Q: What does r2SCAN+rVV10 give for lead selenide (space group P6_3/mmc)?
A: The distance between the nearest lead and selenium atoms is 2.97 Å.

Q: What does r2SCAN meta-GGA give for Ga12Fe7 (space group P-1)?
A: The distance between the nearest iron and gallium atoms is 2.46 Å.

Task: estimate the r2SCAN meta-GGA result for ZnCuTa (space group I4mm).
Answer: distance between the nearest copper and zinc atoms 2.53 Å and distance between the nearest tantalum and copper atoms 2.74 Å

Q: What does r2SCAN meta-GGA give for NiSc3 (space group Immm)?
A: The distance between the nearest scandium and nickel atoms is 2.59 Å.

Task: estimate the r2SCAN meta-GGA result for Nb3Ta2C4 (space group C2/m).
Answer: distance between the nearest tantalum and carbon atoms 2.14 Å and distance between the nearest niobium and carbon atoms 2.16 Å

Task: estimate the r2SCAN meta-GGA result for NiCo4Zr5 (space group P4/mmm).
Answer: distance between the nearest zirconium and cobalt atoms 2.77 Å and distance between the nearest zirconium and nickel atoms 2.77 Å

Q: What does r2SCAN meta-GGA give for Zn2NiZr6 (space group P-62m)?
A: The distance between the nearest zirconium and nickel atoms is 2.60 Å and the distance between the nearest zirconium and zinc atoms is 2.92 Å.

Task: estimate the r2SCAN+rVV10 result for AlLiRb2As2 (space group Ibam).
Answer: distance between the nearest aluminum and arsenic atoms 2.52 Å, distance between the nearest lithium and arsenic atoms 2.73 Å and distance between the nearest rubidium and arsenic atoms 3.45 Å

Task: estimate the r2SCAN+rVV10 result for Zn2Ca2Sb3 (space group C2/m).
Answer: distance between the nearest zinc and antimony atoms 2.67 Å and distance between the nearest calcium and antimony atoms 3.13 Å

Q: What does r2SCAN meta-GGA give for InZn3Ni2 (space group P6/mmm)?
A: The closest Zn–Zn contact distance is 2.45 Å, the distance between the nearest nickel and zinc atoms is 2.49 Å and the distance between the nearest nickel and indium atoms is 2.83 Å.

Task: estimate the r2SCAN+rVV10 result for La6AuS5 (space group C2/m).
Answer: distance between the nearest lanthanum and sulfur atoms 2.89 Å and distance between the nearest lanthanum and gold atoms 3.03 Å

Task: estimate the r2SCAN meta-GGA result for V6WMo5 (space group Immm).
Answer: distance between the nearest vanadium and molybdenum atoms 2.64 Å and distance between the nearest vanadium and tungsten atoms 2.65 Å

Task: estimate the r2SCAN meta-GGA result for IrHf6N4 (space group Cmcm).
Answer: distance between the nearest hafnium and nitrogen atoms 2.21 Å and distance between the nearest hafnium and iridium atoms 2.63 Å

Task: estimate the r2SCAN meta-GGA result for Pd2MnSc (space group P4/mmm).
Answer: distance between the nearest manganese and palladium atoms 2.77 Å and distance between the nearest scandium and palladium atoms 2.77 Å

Q: What does r2SCAN meta-GGA give for PtNiNbTa (space group P4mm)?
A: The distance between the nearest niobium and nickel atoms is 2.60 Å and the distance between the nearest tantalum and platinum atoms is 2.69 Å.

Q: What does r2SCAN meta-GGA give for Zn5Au6Mg (space group Immm)?
A: The distance between the nearest gold and zinc atoms is 2.71 Å and the distance between the nearest magnesium and gold atoms is 2.79 Å.

Task: estimate the r2SCAN meta-GGA result for InMg3 (space group P6_3/mmc).
Answer: closest Mg–Mg contact distance 3.14 Å and distance between the nearest magnesium and indium atoms 3.15 Å

Q: What does r2SCAN meta-GGA give for CaAuAl4 (space group Cmcm)?
A: The distance between the nearest gold and aluminum atoms is 2.52 Å, the closest Al–Al contact distance is 2.72 Å and the distance between the nearest calcium and aluminum atoms is 2.95 Å.

Task: estimate the r2SCAN+rVV10 result for SnRaK2Po4 (space group I-42m).
Answer: distance between the nearest tin and polonium atoms 2.90 Å, distance between the nearest potassium and polonium atoms 3.52 Å and distance between the nearest radium and polonium atoms 3.59 Å

Q: What does r2SCAN meta-GGA give for CdMnCr4S8 (space group F-43m)?
A: The distance between the nearest chromium and sulfur atoms is 2.41 Å, the distance between the nearest manganese and sulfur atoms is 2.41 Å and the distance between the nearest cadmium and sulfur atoms is 2.48 Å.

Task: estimate the r2SCAN+rVV10 result for C10H10F2S2 (space group P-1).
Answer: distance between the nearest carbon and hydrogen atoms 1.08 Å, distance between the nearest carbon and fluorine atoms 1.34 Å, closest C–C contact distance 1.38 Å and distance between the nearest carbon and sulfur atoms 1.81 Å

Task: estimate the r2SCAN meta-GGA result for Ga4Ni2Ti3 (space group C2/m).
Answer: distance between the nearest nickel and gallium atoms 2.36 Å and distance between the nearest titanium and gallium atoms 2.67 Å

Task: estimate the r2SCAN meta-GGA result for Sc3ZrPt2 (space group Pmc21).
Answer: distance between the nearest scandium and platinum atoms 2.67 Å and distance between the nearest zirconium and platinum atoms 2.68 Å

Q: What does r2SCAN meta-GGA give for AuRb2Cs4O (space group Cm)?
A: The distance between the nearest cesium and oxygen atoms is 2.63 Å and the distance between the nearest rubidium and gold atoms is 3.55 Å.